Calculated properties

Q: What does r²SCAN give for an O atom (of a hydroxyl; neighbours Ga at 1.95 Å (which has 4 O), In at 2.31 Å (5 O), In at 2.37 Å (5 O); H at 0.983 Å; 0.98 Å from the defect) at interstitial H (charge +1; as a hydroxyl; nearest metals Ga at 2.4 Å, Ga at 2.6 Å, In at 2.7 Å, In at 2.8 Å and In at 2.8 Å) in a-InGaZnO₄ (remark: such values missed their lab check; a learned potential made the glass)?
A: The quadrupole coupling C_Q of ¹⁷O is -4.62 MHz and the field-gradient asymmetry η is 0.78.